Computed values

* NaTaN2 (I-42d, #122), (1 1 0) face, t_film = 15.0 Å: TASK ionization potential 3.55 eV
* KNa2Sb (Fm-3m, #225), (1 1 0) face, t_film = 10.9 Å: vdW-DF-cx ionization potential 2.66 eV
* Mg3S2Se (Immm, #71), (0 1 0) face, t_film = 13.2 Å: HISS ionization potential 5.89 eV
* ordered Ba2Si0.5Ge0.5 (R-3m, #166), (11-20) face, t_film = 11.1 Å: DFT (r2SCAN) ionization potential 2.35 eV
* Ba2CaTeO6 (Fm-3m), (110) surface, 11.8 Å film: DFT (r2SCAN) ionization potential 5.52 eV
* ordered GaSe0.5S0.5 (Pmn2_1, #31), 2D sheet, 1L: rVV10 ionization potential 6.11 eV
* InS, sheet: optB86b-vdW ionization potential 6.44 eV
* AgZnPO4 (I-4, #82), (1 0 0) face, t_film = 5.1 Å: HSEsol ionization potential 7.92 eV
* Ga3AlSeTe5 (Cm), (010) surface, 6.2 Å film: HISS ionization potential 6.03 eV
* ordered Rb0.5K0.5Cl (Fm-3m, #225), (1 1 0) face, t_film = 10.8 Å: DFT (LDA) ionization potential 5.74 eV
* AlSiO3, slab model of the (10-10) surface, slab thickness of about 8 Å, indexed in the ordered cell, O atoms nearest the surface replaced with Se: hybrid DFT (HSE06) ionization potential 5.55 eV
* ordered Cs0.8K0.2H, slab model of the (11-20) surface, with a thickness of about 9 Å, orientation given in the ordered crystal's own axes: BEEF-vdW ionization potential 3.29 eV
* Cd3Zn2SeTe4 (Imm2), (010) surface, 4.4 Å film: DFT (r2SCAN) ionization potential 5.49 eV
* YbH2O2Cl (P2_1/m, #11), (0 1 0) face, t_film = 3.5 Å: DFT (r2SCAN) (remark: 4f levels left out) ionization potential 7.12 eV
* In2B2PAs3 (Cm, #8), (0 1 0) face, t_film = 9.3 Å: SCAN+rVV10 ionization potential 4.54 eV
* laurionite-type HPbOI, (0 1 0) face, t_film = 6.3 Å: DFT (PBEsol) ionization potential 5.40 eV
* Sr2HfBiO6 (P2_1/c, #14), (0 1 0) face, t_film = 11.9 Å: WC ionization potential 5.13 eV
* BaMoSbO6 (P312), (11-20) surface, 10.8 Å film: hybrid DFT (HSE06) ionization potential 7.03 eV
* Pb6Se5 (C2/m, #12), (0 1 0) face, t_film = 6.3 Å: hybrid DFT (HSE06) (remark: doubtful: this k-mesh is coarse for a metal) ionization potential 5.02 eV
* Ag2SnS2Te (Cmc2_1, #36), (1 0 0) face, t_film = 6.1 Å: hybrid DFT (HSE06) ionization potential 6.14 eV
* Mg2Si (Fm-3m, #225), (1 1 1) face, t_film = 11.0 Å: DFT (r2SCAN) ionization potential 3.39 eV
* LiBC (P63/mmc), (11-20) surface, 4.1 Å film: revTPSS ionization potential 3.84 eV
* KSr2RuO5 (Immm), (010) surface, 12.2 Å film: hybrid DFT (HSE06) (remark: not the ground state) ionization potential 5.32 eV
* WSb2S (C2/m, #12), (0 1 0) face, t_film = 4.8 Å: hybrid DFT (HSE06) ionization potential 4.57 eV
* AgBiSF2 (Cmcm, #63), (1 0 0) face, t_film = 7.6 Å: DFT (PBEsol) ionization potential 6.13 eV
* HfZr2TiS8 (Pm, #6), 2D sheet, 1L: optB88-vdW ionization potential 6.63 eV
* Mg2AgInSe4 (Cm, #8), (0 1 0) face, t_film = 8.5 Å: hybrid DFT (HSE06) ionization potential 6.20 eV
* InSbSe3 (Cmc2_1, #36), 2D sheet, 1L: TM ionization potential 5.18 eV
* Sn2O3, 2D sheet: HSEsol ionization potential 5.96 eV
* TlCrO2Cl2 (Pmm2), sheet, 1 layer: DFT (r2SCAN) (remark: doubtful) ionization potential 6.89 eV
* Ba2CdP2 (Cmc2_1, #36), (1 0 0) face, t_film = 6.7 Å: optPBE-vdW ionization potential 3.56 eV
* Pb2O3 (R-3), (11-20) surface, 8.6 Å film: DFT (PBEsol) ionization potential 6.01 eV